Computed values

r2SCAN on HSE06 geometries gives a B-for-Ga substitution next to a Mn-for-Ga substitution in GaN (gallium nitride) (charge +1, spin 3/2, about C1 symmetry, nucleus: Ga with 4 N at 1.94 to 1.98 Å, 3.12 Å from the atom with the most spin) a quadrupole coupling eQVzz/h of ⁶⁹Ga of 11.6 MHz and a net spin on the atom (in its Voronoi cell) of 0.012 electrons.